Simulation summary

* Rh interstitial in a-SiO2, charge 0, mean over cells' lowest sites: DFT (r2SCAN) (remark: not checked against measurements; a learned potential made the glass) solution energy (against bulk Rh) 3.77 eV, solution energy (against a free Rh atom) -1.63 eV
* surface step CHCHCHCHCH* + O* → CHCHCHCHC* + OH* on the (0001) face of cobalt: harmonic transition-state theory on rev-vdW-DF2 (remark: this method missed its lab check on barriers) log10 of the forward rate constant in s⁻¹ (200 °C, per site at unit coverages) 2.3, log10 of the forward rate constant in s⁻¹ (300 °C, per site at unit coverages) 4.3, log10 of the forward rate constant in s⁻¹ (400 °C, per site at unit coverages) 5.6, log10 of the backward rate constant in s⁻¹ (300 °C, per site at unit coverages) 5.3
* PH⁺ formation from gas-phase P(O)H (e⁻ + P(O)H → PH⁺ + O + 2e⁻): PBE0-D3(BJ)//ωB97X-D3(BJ) (remark: not checked against measurements) thermochemical threshold energy at 0 K 15.82 eV
* bare, unpassivated (100) TiN, C atom (in C9H17HfN2; bonded to H, 2 C and Hf; one of 5 alike) of the adsorbed product of the step HfCp(NMe2)3 → Hf(C5H5)(NMe2)2* + NMe2*, coverage 0.86 per nm²: RPBE ΔSCF on r²SCAN+rVV10 geometries (remark: its lab check passed, but had no case like this; the program warned about the relaxation's electronic state; the product may have lower forms) core-level C 1s binding energy (from the Fermi level, calibrated to one measured line) 285.31 eV